First-principles data

With DFT-PBEsol, we obtain for a neutral Rh-on-Pt antisite defect in Al2PtRh in No. 123 (under -2.25% of biaxial strain in the (001) plane, 32-atom cell) a DOS within ~0.4 eV of E_F of 0.487 states/eV per atom.
Calculations on alpha-Ti3C2Si with DFT-r2SCAN yield a DOS within ~0.4 eV of E_F of 0.296 states/eV per atom.
Calculations on AgAu2Pt3 in No. 38 with DFT-PBE yield a DOS within ~0.4 eV of E_F of 0.536 states/eV per atom.
With PBE+D3(BJ), we obtain for PdTeSe in No. 156 a DOS within ~0.4 eV of E_F of 0.474 states/eV per atom.
Calculations on TaMnFe4 in P63mc with revPBE yield a DOS within ~0.4 eV of E_F of 1.024 states/eV per atom, a spin polarisation near the Fermi level of 0.18 % and a largest local magnetic moment (spin contribution) of 3.189 Bohr magnetons.
Calculations on a neutral In-on-Ge antisite in a sheet of GeIn2Te4 (28-atom cell) with DFT-PBEsol yield a DOS within ~0.4 eV of E_F of 0.247 states/eV per atom.
With DFT-PBEsol, we obtain for an ultrathin sheet of Fe2STe (remark: doubtful) a DOS within ~0.4 eV of E_F of 0.723 states/eV per atom.
Calculations on bcc vanadium with DFT (LDA) yield a DOS within ~0.4 eV of E_F of 1.620 states/eV per atom.